When the (110) surface of Pt3Cu2 (P4/m) (8.6 Å film) is calculated with MACE-MPA-0 (machine-learned potential), the specific surface energy is 1.92 J/m^2.